When Cr<sub>5</sub>KO<sub>8</sub> [C2/m, No. 12] is calculated with r2SCAN+U shifted to the HSE06 gap, the principal refractive index at 589 nm (28° from a) is 2.09, the principal index of refraction at λ = 589 nm with vibration direction 44° from c is 2.12 and the refractive index n<sub>b</sub> at 589 nm is 2.20.

When NbTaTh<sub>2</sub>N<sub>6</sub> [P2<sub>1</sub>/c, No. 14] is calculated with r2SCAN shifted to the HSE06 gap, the n(589 nm, E ⊥ ab) is 3.67, the refractive index n<sub>b</sub> at 589 nm is 3.90 and the refractive index n along [100] at λ = 589 nm is 4.28.

When CrCaKO<sub>4</sub> [P2<sub>1</sub>/m, No. 11] is calculated with r2SCAN+U shifted to the HSE06 gap, the refractive index at 589 nm nearly normal to the ab plane is 1.82, the refractive index n<sub>b</sub> at 589 nm is 1.82 and the principal refractive index at 589 nm (5° from a) is 1.88.

When NiCu<sub>2</sub>Tl<sub>2</sub>F<sub>6</sub> [C2/m, No. 12] is calculated with r2SCAN+U shifted to the HSE06 gap, the principal index of refraction at λ = 589 nm with vibration direction 57° from c is 1.91, the refractive index n<sub>b</sub> at 589 nm is 1.95 and the principal refractive index at 589 nm (22° from a) is 2.15.

We ran r2SCAN shifted to the HSE06 gap on IrPdF<sub>6</sub> [P-31c, No. 163] and found that its n(E ⊥ c) at 589 nm is 2.36 and its refractive index at 589 nm for light polarized along c is 2.61.

We ran r2SCAN+U shifted to the HSE06 gap on Mg2NiWO6 [P21/c] and found that its principal index of refraction at λ = 589 nm with vibration direction 6° from c is 2.20, its refractive index n<sub>b</sub> at 589 nm is 2.26 and its refractive index at 589 nm for light polarized almost perpendicular to the bc plane is 2.27.

We ran r2SCAN shifted to the HSE06 gap on Li3AuS2 [Ibam] and found that its refractive index n along [100] at λ = 589 nm is 2.43, its refractive index n<sub>b</sub> at 589 nm is 2.41 and its refractive index at 589 nm for light polarized along c is 2.46.

We ran r2SCAN+U+rVV10 shifted to the HSE06 gap on VRbBr<sub>3</sub> [P6<sub>3</sub>cm, No. 185] and found that its n(E ⊥ c) at 589 nm is 1.85 and its refractive index at 589 nm for light polarized along c is 1.90.